K2HgZnH4 (space group #121); DFT (r2SCAN) (remark: with spin-orbit coupling); energy above competing phases 92 meV/atom
Hf6MnCo9Si2 (space group #164); DFT (r2SCAN) (remark: with spin-orbit coupling); energy above competing phases 71 meV/atom
Ti6Fe24AlSi17 (space group #71); DFT (r2SCAN); energy above competing phases 6 meV/atom
YFeSc2O6 (space group #73); r2SCAN+U; energy above competing phases 87 meV/atom
ZnNiSb2O5 (space group #1); r2SCAN+U+rVV10; energy above competing phases 61 meV/atom
MnPdSb6 (space group #201); r2SCAN+rVV10 (remark: with spin-orbit coupling); energy above competing phases 42 meV/atom
Y2C3Sb (space group #7); r2SCAN+rVV10; energy above competing phases 80 meV/atom
AgNbF6 (space group Fm-3m); DFT (r2SCAN); energy above competing phases 16 meV/atom
CrIr2Ag (space group #123); DFT (r2SCAN); energy above competing phases 44 meV/atom; cohesive energy 5.29 eV/atom; states at Fermi level 0.64 per eV per atom
Li6Ir2O7 (space group C2/m); DFT (r2SCAN); energy above competing phases 80 meV/atom
AgCu2Se2 (space group #51); r2SCAN+rVV10; energy above competing phases 39 meV/atom; cohesive energy 3.48 eV/atom; states at Fermi level 0.45 per eV per atom
ZrTaV2Se6 (space group P-3c1); r2SCAN+rVV10; energy above competing phases 53 meV/atom; cohesive energy 5.19 eV/atom; states at Fermi level 0.18 per eV per atom
ScSb3S6 (space group #12); r2SCAN+rVV10; energy above competing phases 5 meV/atom; cohesive energy 3.89 eV/atom
LiMnGe (space group #216); DFT (r2SCAN); energy above competing phases 119 meV/atom; states at Fermi level 0.22 per eV per atom
Mn2ZnAl (space group Fm-3m); DFT (r2SCAN); energy above competing phases 44 meV/atom; states at Fermi level 0.50 per eV per atom
CuSnP (space group #164); r2SCAN+rVV10; energy above competing phases 54 meV/atom; cohesive energy 3.76 eV/atom; states at Fermi level 0.35 per eV per atom